| compound | symmetry | functional | remark | formation energy [eV/atom] | expt. |
|---|---|---|---|---|---|
| HfNiAg | I4mm | PBEsol | - | -0.26 | - |
| Pt5Ge | C2/m | BEEF-vdW | - | -0.14 | - |
| Ga$_{3}$Ir$_{4}$Si | P4/mmm | PET-OMat-S (machine-learned potential) | - | -0.40 | - |
| Cu$_{8}$NiTi$_{3}$ | P$\bar{3}$m1 | LDA | doubtful: it includes the strain energy of another functional's geometry | 0.01 | - |
| Ga$_{2}$GeS | I$\bar{4}$2d | LDA | doubtful: it includes the strain energy of another functional's geometry | -0.34 | - |
| PdSrBaO$_{2}$Se | I4/mmm | PBEsol | - | -1.76 | - |
| GaOsCl$_{6}$ | R$\bar{3}$m | PBEsol | not the ground state | -0.71 | - |
| RuO2 | P42/mnm | PBEsol | - | -1.11 | formation enthalpy = -305 kJ/mol (tetragonal, 298 K) |
| Ru$_{3}$Ti$_{2}$Ta | P4/mmm | RPA@r²SCAN | - | -0.63 | - |
| Bi$_{3}$Sb$_{2}$Te | P$\bar{3}$m1 | r2SCAN | - | -0.01 | - |
| Zn$_{2}$CdMg$_{2}$S$_{5}$ | I$\bar{4}$m2 | PBEsol | - | -1.02 | - |
| CaNiMnGe2 | I-4m2 | PET-OMat-S (machine-learned potential) | - | -0.45 | - |